Relaxed structures from a DFT study of these cases:
- an N vacancy with added 2 H near the interface of Al2O3 on GaN(0001)
- an N vacancy near the interface of Al2O3 on GaN(0001)

They can include metastable forms and reference structures, such as a clean host or a free molecule. Learned potentials proposed many of the starting structures, and made any amorphous part.

A periodic cell (Al52Ga75H6N74O79, charge +2, net moment 1 μB), relaxed in r2SCAN:
286
Lattice="11.4785 0 0 -0.4415 11.47 0 -0.3313 -0.3754 23.6772" pbc="T T T"
N 0.812 10.081 0.035
N 8.972 2.256 0.052
N 2.535 4.011 0.053
N 10.997 4.745 0.075
N 6.576 0.195 0.224
N 0.421 1.646 0.183
N 4.658 6.332 0.185
N 1.658 7.08 0.242
N 6.964 8.519 0.17
N 3.916 9.401 0.179
N 10.031 7.748 0.297
N 9.197 10.814 0.282
H 8.296 2.925 0.426
Ga 5.242 1.564 0.694
Ga 2.214 2.202 0.716
Ga 2.57 10.67 0.745
Ga 10.622 2.977 0.782
Ga 4.269 4.53 0.779
Ga 7.144 4.468 0.823
Ga 1.247 5.26 0.799
Ga 9.591 5.899 0.847
Ga 3.424 7.639 0.837
Ga 0.326 8.356 0.848
Ga 5.672 9.852 0.835
Ga 10.998 11.319 0.813
Ga 8.345 0.618 0.883
Ga 6.412 6.821 0.923
Ga 8.697 9.022 0.912
N 5.205 1.5 2.664
N 2.125 2.236 2.674
N 10.521 2.998 2.709
N 7.39 3.825 2.697
N 4.298 4.541 2.728
N 1.226 5.293 2.734
N 2.548 10.666 2.702
N 10.962 11.4 2.742
N 8.302 0.724 2.781
N 9.613 6.039 2.782
N 3.418 7.612 2.767
N 0.347 8.363 2.771
N 8.724 9.116 2.823
N 5.651 9.907 2.763
N 6.497 6.875 2.854
Ga 6.512 0.233 3.383
Ga 3.448 0.975 3.352
Ga 0.369 1.717 3.374
Ga 8.728 2.538 3.35
Ga 5.637 3.269 3.356
Ga 2.544 4.008 3.381
Ga 10.951 4.771 3.411
Ga 7.838 5.578 3.445
Ga 4.724 6.323 3.418
Ga 1.662 7.076 3.412
Ga 10.063 7.835 3.419
Ga 3.87 9.401 3.39
Ga 0.808 10.143 3.413
Ga 9.196 10.91 3.421
Ga 6.954 8.648 3.467
N 6.518 0.221 5.322
N 3.429 0.97 5.304
N 0.35 1.721 5.32
N 8.738 2.509 5.306
N 5.641 3.264 5.304
N 2.536 4.014 5.328
N 3.868 9.393 5.333
N 0.789 10.136 5.349
N 10.944 4.778 5.35
N 7.847 5.564 5.364
N 4.743 6.326 5.35
N 1.659 7.072 5.351
N 10.062 7.841 5.357
N 6.966 8.64 5.391
N 9.189 10.914 5.355
Ga -0.083 -0.055 6.005
Ga 8.291 0.719 5.965
Ga 5.186 1.484 5.963
Ga 2.105 2.229 5.984
Ga 10.507 2.989 5.984
Ga 7.406 3.769 5.965
Ga 4.308 4.53 5.95
Ga 1.225 5.29 6.006
Ga 9.619 6.058 5.993
Ga 6.518 6.842 5.981
Ga 3.421 7.608 5.978
Ga 0.345 8.355 6.003
Ga 8.75 9.129 6.003
Ga 5.628 9.916 5.988
Ga 2.546 10.665 5.987
N 8.292 0.699 7.913
N 5.172 1.478 7.905
N 2.095 2.224 7.938
N 10.517 2.976 7.94
N 7.41 3.765 7.906
N 4.308 4.537 7.884
N 9.609 6.05 7.931
N 6.532 6.845 7.915
N 3.421 7.608 7.919
N 8.765 9.121 7.942
N 5.625 9.915 7.927
N 2.531 10.659 7.932
N -0.075 -0.069 7.955
N 1.217 5.286 7.969
N 0.346 8.344 7.95
Ga 8.734 2.48 8.541
Ga 5.631 3.262 8.514
Ga 4.759 6.327 8.501
Ga 6.974 8.647 8.525
Ga 6.513 0.234 8.565
Ga 3.419 0.959 8.592
Ga 0.349 1.695 8.632
Ga 2.568 3.999 8.55
Ga 10.903 4.772 8.581
Ga 7.838 5.554 8.557
Ga 1.672 7.085 8.583
Ga 10.066 7.818 8.593
Ga 3.857 9.396 8.56
Ga 0.791 10.114 8.623
Ga 9.192 10.912 8.585
N 5.624 3.278 10.437
N 4.769 6.339 10.423
N 6.492 0.27 10.513
N 3.392 0.95 10.547
N 8.733 2.481 10.473
N 2.595 3.99 10.509
N 7.809 5.555 10.513
N 10.068 7.78 10.542
N 6.986 8.685 10.454
N 3.847 9.404 10.503
N 9.21 10.915 10.533
N 0.344 1.659 10.629
N 10.874 4.766 10.553
N 1.692 7.055 10.563
N 0.801 10.051 10.59
Ga 7.385 3.745 11.044
Ga 1.223 5.238 10.986
Ga 10.469 2.95 11.123
Ga 4.365 4.576 11.074
Ga 6.504 6.885 11.056
Ga 3.481 7.609 11.09
Ga 8.768 9.134 11.084
Ga 5.636 9.941 11.058
Ga 8.28 0.703 11.175
Ga 5.147 1.539 11.162
Ga 2.118 2.235 11.214
Ga 0.337 8.267 11.242
Ga 2.534 10.646 11.223
Ga -0.077 -0.171 11.297
Ga 9.531 6.042 11.251
H 8.339 0.698 12.714
O 1.131 5.046 12.82
O 6.562 7.376 12.828
O 4.803 1.913 12.938
O 7.298 3.386 12.866
O 4.724 4.768 12.937
O 3.855 7.516 12.897
O 9.056 8.979 12.917
O 5.357 9.988 12.883
O 1.803 2.465 13.07
O 10.38 3.009 13.061
O 9.02 6.148 13.108
O -0.267 10.729 13.1
O 2.558 10.896 13.13
O 0.229 7.892 13.159
Al 8.122 7.678 13.631
Al 5.577 3.299 13.719
Al 8.712 2.877 13.843
Al 0.478 3.622 13.759
Al 5.287 8.365 13.796
Al 3.996 6.076 13.919
Al 0.845 6.406 13.895
Al 4.188 10.864 13.916
Al 10.553 9.205 14.044
Al 1.108 11.18 14.298
Al 2.765 2.428 14.566
O 8.625 1.337 14.79
O -0.301 5.258 14.76
O 2.399 6.223 14.781
O 6.956 8.603 14.848
Al 9.336 5.734 14.86
O 5.44 0.475 15.035
O 4.071 3.557 15.016
O 4.236 9.401 14.967
O 0.354 0.835 15.137
O 8.976 4.003 15.139
O 5.066 6.846 15.063
O 9.672 7.623 15.075
O 6.619 2.956 15.197
O 9.423 10.217 15.22
Al 10.101 0.465 15.347
O 0.717 9.695 15.251
O 2.913 0.824 15.354
O 1.276 3.209 15.396
Al 6.958 1.165 15.574
O 7.532 5.936 15.615
Al 7.938 9.618 15.939
Al 6.493 7.299 16.102
Al 7.446 4.213 16.201
Al 4.427 0.858 16.529
Al -0.145 4.966 16.527
Al 2.393 6.488 16.531
O 7.192 11.064 16.537
Al 0.565 1.928 16.614
Al 4.287 3.944 16.718
Al 4.055 9.143 16.653
O 10.307 1.24 16.921
O 9.755 5.799 16.88
Al 9.653 7.598 16.95
O 2.536 8.224 16.882
Al 0.996 9.214 16.903
O 0.764 6.316 17.016
O 7.993 8.242 17.071
O 6.104 1.441 17.211
O 5.899 4.513 17.265
O 5.331 8.055 17.343
O 3.783 2.382 17.41
O -0.196 3.45 17.441
O 3.271 5.248 17.426
O 10.808 8.87 17.429
O 3.961 10.742 17.459
O 8.475 3.791 17.703
Al 9.503 2.419 17.887
Al 7.085 0.331 18.05
O 1.213 1.561 18.334
O 1.56 9.943 18.501
Al 9.166 5.338 18.557
O 8.443 1.173 18.735
Al 5.926 4.661 19.025
O 9.739 7.154 18.967
Al 5.091 7.675 19.055
Al 10.286 9.236 19.106
Al 3.535 2.396 19.175
Al 0.479 3.311 19.22
Al 1.494 0.039 19.28
O 2.258 3.705 19.346
O 8.659 10.048 19.296
Al 4.063 10.643 19.342
O 5.898 10.751 19.255
O 10.778 4.868 19.399
Al 2.979 5.362 19.364
O 4.72 5.994 19.409
O 3.755 8.799 19.418
O -0.661 10.989 19.351
O 10.423 2.254 19.547
O 7.571 5.219 19.52
O 1.732 6.648 19.489
Al 9.738 0.324 19.597
O 3.379 0.628 19.571
Al 1.951 8.459 19.641
O 5.009 3.315 19.74
Al -0.137 6.604 19.753
O 6.537 8.016 19.944
Al 7.097 9.628 19.862
O 0.136 8.465 20.048
H 9.886 2.789 20.166
O 1.582 -0.248 21.169
O 0.582 3.514 21.246
O 9.302 0.543 21.348
O 3.137 5.117 21.3
Al 7.686 5.101 21.274
O 3.978 10.63 21.299
O 6.74 2.034 21.413
O 3.48 2.308 21.471
O 8.997 3.782 21.486
O 10.812 6.258 21.508
O 2.05 8.673 21.462
Al 5.334 3.008 21.646
O 7.276 9.677 21.632
Al 3.197 0.468 21.692
O 5.966 4.838 21.673
O 4.846 7.651 21.741
O 10.04 9.182 21.726
Al 2.275 3.643 21.843
O 8.038 6.774 21.788
Al 0.493 9.587 21.775
Al 8.354 2.018 21.898
Al 10.694 4.479 21.875
Al 6.649 7.999 21.913
Al 4.524 5.914 22.025
Al 3.678 9.015 22.006
Al 8.792 10.401 22.149
Al 9.666 7.442 22.151
H 0.081 1.253 22.839
H 6.272 -0.204 22.88
H 1.343 6.742 22.9
N 3.169 0.56 23.646
N 5.313 2.996 23.675

A periodic cell (Al52Ga75H6N74O79, charge +5), relaxed in r2SCAN:
286
Lattice="11.4785 0 0 -0.4415 11.47 0 -0.3313 -0.3754 23.6772" pbc="T T T"
N 2.541 3.993 0.045
N 0.793 10.115 0.018
N 8.728 2.477 0.119
N 10.955 4.768 0.096
N 9.983 7.858 0.075
N 6.959 8.557 0.141
N 6.541 0.199 0.21
N 0.314 1.709 0.177
N 4.692 6.277 0.19
N 1.647 7.066 0.234
N 3.908 9.387 0.195
N 9.162 10.898 0.259
Ga 5.092 1.438 0.691
Ga 2.14 2.194 0.711
Ga 10.492 3.013 0.826
Ga 4.288 4.461 0.779
Ga 1.287 5.226 0.798
Ga 3.387 7.625 0.835
Ga 0.337 8.412 0.78
Ga 2.53 10.642 0.762
Ga 10.973 11.359 0.802
Ga 8.31 0.678 0.875
Ga 7.232 3.387 0.85
Ga 10.029 6.168 0.933
Ga 8.706 9.111 0.88
Ga 5.63 9.903 0.86
Ga 6.197 7.059 0.981
N 5.175 1.453 2.652
N 2.1 2.207 2.663
N 10.49 2.979 2.735
N 7.382 3.737 2.685
N 4.293 4.492 2.71
N 1.214 5.266 2.721
N 9.619 6.042 2.741
N 0.317 8.334 2.709
N 2.53 10.626 2.704
N 10.943 11.383 2.726
N 8.275 0.704 2.772
N 6.5 6.81 2.783
N 3.417 7.573 2.751
N 8.716 9.1 2.781
N 5.643 9.866 2.765
Ga 6.494 0.2 3.403
Ga 3.411 0.938 3.367
Ga 0.355 1.691 3.387
Ga 8.743 2.469 3.427
Ga 5.586 3.214 3.393
Ga 2.526 3.97 3.386
Ga 10.957 4.733 3.437
Ga 7.837 5.518 3.37
Ga 4.694 6.264 3.425
Ga 1.642 7.055 3.4
Ga 10.053 7.857 3.446
Ga 3.851 9.367 3.404
Ga 0.782 10.117 3.405
Ga 9.181 10.898 3.421
Ga 6.964 8.625 3.467
N 6.503 0.185 5.322
N 3.41 0.937 5.302
N 0.333 1.692 5.318
N 8.723 2.471 5.338
N 5.626 3.225 5.305
N 2.523 3.984 5.318
N 10.927 4.751 5.346
N 7.836 5.519 5.286
N 4.736 6.288 5.331
N 1.642 7.045 5.325
N 3.854 9.357 5.327
N 0.767 10.1 5.329
N 9.167 10.884 5.342
N 10.046 7.814 5.351
N 6.955 8.597 5.365
Ga 11.378 -0.089 6.006
Ga 8.271 0.676 5.994
Ga 5.168 1.441 5.979
Ga 2.09 2.198 5.996
Ga 10.499 2.958 6.004
Ga 7.39 3.74 5.975
Ga 4.292 4.495 5.964
Ga 1.215 5.266 6.007
Ga 9.596 6.026 5.987
Ga 6.514 6.799 5.968
Ga 3.405 7.574 5.977
Ga 0.337 8.324 6.012
Ga 8.733 9.104 6.013
Ga 5.612 9.877 5.995
Ga 2.524 10.627 5.989
N -0.093 -0.107 7.942
N 8.272 0.665 7.926
N 5.159 1.444 7.904
N 2.081 2.192 7.939
N 10.5 2.947 7.938
N 7.39 3.735 7.902
N 4.297 4.504 7.884
N 9.586 6.017 7.913
N 6.521 6.813 7.889
N 3.403 7.569 7.904
N 0.335 8.306 7.943
N 8.746 9.094 7.935
N 5.612 9.883 7.922
N 2.512 10.619 7.92
N 1.201 5.257 7.954
Ga 8.719 2.449 8.549
Ga 5.614 3.222 8.525
Ga 2.55 3.975 8.549
Ga 4.747 6.3 8.495
Ga 6.958 8.615 8.529
Ga 6.492 0.203 8.586
Ga 3.408 0.915 8.585
Ga 0.326 1.656 8.623
Ga 10.891 4.743 8.577
Ga 7.817 5.524 8.555
Ga 1.66 7.047 8.594
Ga 10.05 7.789 8.583
Ga 3.841 9.358 8.555
Ga 0.771 10.079 8.626
Ga 9.179 10.884 8.596
N 4.757 6.317 10.408
N 6.462 0.255 10.533
N 3.383 0.896 10.534
N 8.722 2.449 10.477
N 5.606 3.234 10.453
N 2.579 3.967 10.502
N 10.861 4.735 10.542
N 7.783 5.525 10.501
N 10.051 7.757 10.523
N 6.969 8.661 10.453
N 3.834 9.364 10.486
N 9.199 10.894 10.534
N 0.316 1.619 10.603
N 1.681 7.01 10.57
N 0.778 10.01 10.583
Ga 7.377 3.712 11.037
Ga 1.202 5.2 11.017
Ga 2.096 2.186 11.125
Ga 10.46 2.92 11.121
Ga 4.356 4.555 11.055
Ga 6.485 6.861 11.057
Ga 3.47 7.58 11.093
Ga 8.758 9.114 11.07
Ga 5.612 9.919 11.064
Ga 8.263 0.672 11.19
Ga 5.099 1.511 11.184
Ga 9.517 6.018 11.198
Ga 0.322 8.224 11.24
Ga 2.515 10.587 11.217
Ga -0.526 11.261 11.31
H 8.315 0.647 12.725
O 6.537 7.375 12.829
O 7.319 3.335 12.862
O 4.809 4.79 12.888
O 1.062 4.968 12.858
O 3.866 7.506 12.901
O 9.056 8.99 12.907
O 5.315 10.001 12.879
O 4.647 1.987 12.994
O 1.845 2.346 12.966
O 8.984 6.155 13.041
O 10.422 2.97 13.075
O 0.212 7.826 13.141
O -0.253 10.686 13.122
O 2.538 10.783 13.104
Al 8.101 7.702 13.594
Al 5.625 3.334 13.713
Al 0.596 3.444 13.718
Al 5.269 8.393 13.78
Al 8.758 2.868 13.853
Al 4.049 6.052 13.893
Al 0.852 6.361 13.918
Al 10.573 9.178 14.028
Al 4.143 10.88 13.954
Al 3.041 2.28 14.286
Al 1.134 11.043 14.343
Al 9.356 5.723 14.713
O 2.446 6.158 14.737
O 8.694 1.327 14.771
O 6.95 8.611 14.84
O 4.133 3.585 14.94
O -0.326 5.384 14.91
O 5.582 0.464 14.977
O 9.623 7.607 15.015
O 4.269 9.412 14.984
O 8.993 4.045 15.131
O 5.072 6.81 15.102
O 0.459 0.717 15.224
O 3.123 0.687 15.186
O 6.675 2.979 15.193
O 1.417 3.097 15.282
O 0.673 9.511 15.284
O 9.451 10.212 15.256
Al 10.182 0.475 15.371
Al 7.049 1.193 15.555
O 7.631 5.984 15.699
Al 7.913 9.672 15.895
Al 6.501 7.313 16.101
Al 7.479 4.243 16.192
Al 4.539 0.837 16.454
Al 0.652 2.027 16.543
Al 2.531 6.518 16.453
O 7.257 11.114 16.546
Al 4.285 3.947 16.635
Al -0.122 5.261 16.672
Al 4.123 9.181 16.668
O 10.355 1.52 16.812
O 0.823 6.726 16.839
Al 9.56 7.718 16.785
O 2.711 8.195 16.904
Al 0.948 8.814 16.903
O 7.965 8.336 17.09
O 6.163 1.468 17.19
O 5.887 4.538 17.217
O 3.827 2.362 17.262
O 9.841 6.054 17.3
O 3.207 5.188 17.423
O 5.393 8.08 17.375
O 0.097 3.721 17.518
O 4.037 10.774 17.474
O 10.719 8.735 17.603
O 8.518 3.845 17.723
Al 7.119 0.34 18.034
Al 9.494 2.432 17.987
O 1.473 1.393 18.107
O 1.562 9.782 18.451
Al 9.084 5.28 18.678
O 8.418 1.218 18.794
Al 3.009 2.172 18.766
Al 5.845 4.654 18.959
Al 5.097 7.684 19.059
Al 1.509 -0.11 19.162
Al 2.952 5.293 19.346
Al 10.233 9.249 19.255
Al 4.093 10.665 19.341
O 5.919 10.819 19.293
O -0.645 11.002 19.303
Al 0.293 3.485 19.356
O 2.157 3.636 19.392
O 4.685 6.004 19.414
O 8.664 10.181 19.387
O 10.513 2.234 19.459
O 7.476 5.271 19.535
O 1.696 6.607 19.489
O 3.798 8.823 19.477
Al 9.853 0.495 19.641
O 3.359 0.591 19.574
O 10.641 4.98 19.609
Al 1.996 8.442 19.658
O 5.047 3.325 19.758
Al -0.113 6.68 19.946
O 9.6 7.399 19.864
Al 7.116 9.676 19.858
O 6.528 8.055 20.007
O 0.212 8.52 20.139
H 6.818 1.843 20.345
O 1.59 -0.267 21.119
Al 7.565 5.049 21.243
O 6.792 2.075 21.289
O 0.534 3.567 21.303
O 3.133 5.077 21.295
O 4.011 10.668 21.336
O 9.329 0.675 21.407
Al 5.174 3.02 21.55
O 2.08 8.656 21.498
Al 3.163 0.469 21.648
O 3.46 2.283 21.567
O 8.894 3.922 21.618
O 7.27 9.736 21.648
O -0.477 6.302 21.703
Al 9.748 7.582 21.747
O 10.079 9.376 21.691
Al 2.247 3.609 21.818
O 5.933 4.8 21.797
O 4.805 7.647 21.775
Al 0.526 9.623 21.751
Al 10.66 4.547 21.872
O 7.927 6.725 21.941
Al 6.53 8.129 21.892
Al 8.471 2.148 21.953
Al 4.494 5.908 22.009
Al 3.671 9.051 22.015
Al 8.788 10.507 22.121
H -0.023 1.321 22.832
H 6.223 -0.238 22.867
H 1.311 6.707 22.891
H 8.077 6.724 22.915
N 3.064 0.515 23.635
N 5.263 2.853 23.619

A periodic cell (Al52Ga75H6N74O79, charge +5), relaxed in r2SCAN:
286
Lattice="11.4785 0 0 -0.4415 11.47 0 -0.3313 -0.3754 23.6772" pbc="T T T"
N 0.787 10.109 0.009
N 8.741 2.455 0.122
N 2.572 3.987 0.054
N 10.96 4.746 0.072
N 9.964 7.827 0.055
N 6.946 8.548 0.133
N 6.537 0.189 0.234
N 0.337 1.695 0.176
N 4.708 6.258 0.185
N 1.653 7.053 0.228
N 3.897 9.379 0.163
N 9.164 10.882 0.243
N 5.644 3.201 0.358
Ga 2.152 2.189 0.725
Ga 2.523 10.634 0.748
Ga 5.087 1.356 0.826
Ga 10.508 2.993 0.804
Ga 1.279 5.212 0.783
Ga 3.388 7.623 0.826
Ga 0.327 8.395 0.758
Ga 5.624 9.881 0.846
Ga 10.969 11.35 0.797
Ga 8.32 0.654 0.878
Ga 4.263 4.496 0.858
Ga 10.024 6.139 0.914
Ga 8.702 9.093 0.861
Ga 7.383 3.353 1.03
Ga 6.202 7.053 0.991
N 5.175 1.423 2.744
N 2.113 2.2 2.675
N 10.499 2.967 2.729
N 1.219 5.254 2.714
N 9.626 6.03 2.732
N 3.425 7.566 2.744
N 0.319 8.325 2.693
N 2.533 10.62 2.696
N 10.946 11.376 2.722
N 8.281 0.695 2.782
N 7.416 3.727 2.823
N 4.295 4.492 2.767
N 6.507 6.795 2.791
N 8.719 9.089 2.769
N 5.644 9.854 2.758
Ga 6.511 0.174 3.436
Ga 3.4 0.919 3.405
Ga 0.362 1.683 3.388
Ga 5.588 3.204 3.445
Ga 2.522 3.965 3.41
Ga 10.962 4.723 3.434
Ga 7.857 5.529 3.412
Ga 1.644 7.047 3.39
Ga 10.058 7.847 3.436
Ga 3.854 9.361 3.403
Ga 0.784 10.105 3.397
Ga 9.188 10.882 3.421
Ga 8.782 2.44 3.483
Ga 4.701 6.269 3.451
Ga 6.97 8.618 3.465
N 6.515 0.175 5.346
N 3.41 0.93 5.329
N 0.341 1.688 5.32
N 5.631 3.221 5.346
N 2.526 3.981 5.337
N 10.932 4.747 5.346
N 7.846 5.524 5.319
N 1.648 7.042 5.317
N 10.052 7.809 5.343
N 3.859 9.355 5.326
N 0.773 10.095 5.322
N 9.175 10.876 5.342
N 8.74 2.458 5.38
N 4.744 6.29 5.35
N 6.961 8.594 5.364
Ga 11.386 -0.094 6.006
Ga 8.283 0.663 6.017
Ga 5.174 1.431 5.997
Ga 2.092 2.195 6.013
Ga 10.515 2.957 6.022
Ga 7.402 3.738 5.996
Ga 4.295 4.496 5.983
Ga 1.217 5.267 6.014
Ga 9.609 6.026 6
Ga 6.521 6.802 5.986
Ga 3.406 7.574 5.982
Ga 0.342 8.321 6.008
Ga 8.74 9.098 6.014
Ga 5.617 9.868 6.006
Ga 2.526 10.618 5.998
N -0.086 -0.105 7.94
N 8.281 0.664 7.941
N 5.167 1.443 7.917
N 7.401 3.737 7.918
N 4.304 4.508 7.898
N 9.596 6.02 7.923
N 6.528 6.818 7.902
N 3.407 7.572 7.905
N 0.34 8.308 7.938
N 8.753 9.094 7.935
N 5.619 9.882 7.928
N 2.517 10.618 7.925
N 2.087 2.195 7.95
N 10.511 2.951 7.951
N 1.206 5.261 7.958
Ga 5.622 3.224 8.533
Ga 4.753 6.307 8.502
Ga 6.966 8.619 8.54
Ga 6.501 0.202 8.596
Ga 3.415 0.915 8.59
Ga 0.333 1.656 8.631
Ga 8.729 2.449 8.56
Ga 2.555 3.98 8.557
Ga 10.899 4.747 8.589
Ga 7.825 5.529 8.566
Ga 1.664 7.052 8.598
Ga 10.058 7.793 8.587
Ga 3.848 9.359 8.559
Ga 0.775 10.079 8.626
Ga 9.189 10.883 8.602
N 4.764 6.329 10.41
N 6.472 0.262 10.539
N 3.393 0.902 10.532
N 8.732 2.454 10.485
N 5.617 3.24 10.455
N 2.588 3.977 10.507
N 10.868 4.744 10.55
N 7.789 5.535 10.509
N 10.058 7.768 10.524
N 6.976 8.67 10.46
N 3.842 9.371 10.484
N 9.208 10.901 10.536
N 0.323 1.625 10.604
N 1.687 7.019 10.571
N 0.781 10.017 10.579
Ga 7.387 3.72 11.039
Ga 1.21 5.209 11.023
Ga 2.106 2.191 11.119
Ga 10.469 2.926 11.127
Ga 4.369 4.565 11.052
Ga 6.49 6.871 11.07
Ga 3.476 7.59 11.094
Ga 8.765 9.124 11.076
Ga 5.617 9.928 11.072
Ga 8.272 0.677 11.199
Ga 5.109 1.518 11.185
Ga 9.524 6.031 11.2
Ga 0.329 8.233 11.244
Ga 2.52 10.591 11.208
Ga -0.519 11.27 11.311
H 8.328 0.642 12.734
O 6.543 7.405 12.837
O 7.336 3.345 12.862
O 4.857 4.824 12.868
O 1.067 4.983 12.863
O 3.877 7.524 12.897
O 9.061 9.015 12.911
O 5.307 10.031 12.88
O 4.662 2.002 12.99
O 1.853 2.352 12.954
O 8.992 6.186 13.033
O 10.434 2.98 13.079
O 0.218 7.843 13.137
O -0.254 10.711 13.12
O 2.532 10.782 13.081
Al 8.104 7.732 13.605
Al 5.645 3.355 13.706
Al 0.61 3.453 13.709
Al 5.266 8.427 13.781
Al 8.769 2.886 13.86
Al 4.073 6.066 13.884
Al 0.863 6.381 13.918
Al 10.575 9.204 14.033
Al 4.127 10.923 13.953
Al 3.05 2.3 14.273
Al 1.14 11.065 14.329
Al 9.376 5.754 14.697
O 2.463 6.186 14.722
O 8.698 1.349 14.775
O 6.952 8.654 14.842
O 4.136 3.638 14.883
O -0.315 5.415 14.919
O 5.602 0.487 14.973
O 9.639 7.642 15.01
O 4.256 9.445 14.978
O 3.149 0.672 15.128
O 9.01 4.078 15.122
O 5.081 6.844 15.097
O 0.476 0.733 15.237
O 6.692 3.013 15.201
O 1.447 3.108 15.261
O 0.68 9.53 15.263
O 9.449 10.251 15.265
Al 10.193 0.514 15.382
Al 7.056 1.226 15.572
O 7.674 6.042 15.676
Al 7.905 9.722 15.904
Al 6.508 7.347 16.093
Al 7.519 4.297 16.188
Al 4.546 0.847 16.43
Al 2.542 6.555 16.432
Al 0.666 2.073 16.535
Al 4.285 3.977 16.578
O 7.247 11.156 16.57
Al -0.124 5.31 16.687
Al 4.125 9.217 16.66
O 10.366 1.609 16.788
O 0.827 6.791 16.798
Al 9.548 7.743 16.775
O 2.719 8.229 16.918
Al 0.948 8.823 16.87
O 3.782 2.374 17.128
O 5.886 4.645 17.104
O 7.96 8.372 17.094
O 6.138 1.502 17.202
O 3.197 5.204 17.386
O 9.875 6.112 17.355
O 5.392 8.12 17.365
O 0.138 3.768 17.507
O 4.018 10.802 17.474
O 10.704 8.798 17.554
O 8.543 3.949 17.743
Al 9.499 2.51 17.984
Al 7.113 0.403 18.066
O 1.502 1.437 18.094
O 1.524 9.818 18.453
O 8.459 1.246 18.746
Al 3.063 2.244 18.693
Al 5.814 4.776 18.825
Al 9.095 5.434 18.797
Al 5.074 7.734 19.046
Al 1.546 -0.043 19.161
Al 10.312 9.402 19.163
Al 0.324 3.474 19.343
Al 2.937 5.307 19.306
Al 4.11 10.696 19.341
O 5.934 10.805 19.275
O -0.622 11.104 19.318
O 10.526 2.262 19.449
O 4.824 3.406 19.363
O 2.157 3.651 19.374
O 4.649 6.06 19.364
O 1.681 6.623 19.449
O 8.703 10.178 19.396
O 7.398 5.26 19.539
O 3.772 8.857 19.484
O 3.399 0.662 19.57
Al 1.96 8.456 19.62
Al 9.843 0.568 19.656
O 10.686 4.926 19.659
Al 7.14 9.668 19.834
O 9.521 7.133 19.875
Al -0.109 6.642 19.954
O 6.516 8.057 19.987
O 0.131 8.494 20.076
Al 5.172 2.983 20.996
O 1.622 -0.25 21.121
Al 7.471 4.931 21.235
O 0.568 3.516 21.326
O 3.075 5.114 21.261
O 4.008 10.666 21.328
O 9.262 0.677 21.403
O 6.645 2.19 21.394
O 2.032 8.66 21.458
O 3.583 2.335 21.571
O 8.863 3.899 21.613
O 7.274 9.701 21.633
Al 3.207 0.489 21.656
O 5.774 4.677 21.661
O -0.44 6.288 21.721
Al 9.723 7.513 21.731
O 10.064 9.328 21.686
Al 0.502 9.635 21.746
Al 2.274 3.621 21.824
Al 10.655 4.509 21.812
O 4.781 7.621 21.759
Al 8.292 2.128 21.913
Al 6.513 8.101 21.871
Al 4.451 5.88 21.996
O 7.816 6.626 21.957
Al 3.642 9.035 21.97
Al 8.78 10.492 22.096
H -0.002 1.322 22.831
H 6.185 -0.203 22.888
H 7.975 6.638 22.924
H 1.301 6.686 22.884
H 5.508 2.723 23.049
N 3.091 0.526 23.646
